Computed values

We ran HSE06 on r2SCAN geometries on a Ga atom (neighbours O at 1.79, 1.84, 1.87 and 1.89 Å; nearest metal Zn at 2.90 Å; 4.47 Å from the defect) at an O vacancy (charge +1; the missing O was bonded to 1 Ga and 2 Zn; nearest metals Ga at 1.8 Å, Zn at 2.1 Å, Zn at 2.1 Å, Zn at 3.2 Å and Zn at 3.5 Å) in amorphous phase of InGaZnO$_4$ (3 K/ps quench) (remark: a learned potential made the glass; this form is never the stable one in HSE06) and found that its atomic s spin population ρ$_s$ in the PAW sphere is 0.003 electrons, its p component of the local spin magnetization in the PAW sphere is 0.004 electrons and its spin-up minus spin-down d occupation in the atom's PAW sphere is 0.001 electrons.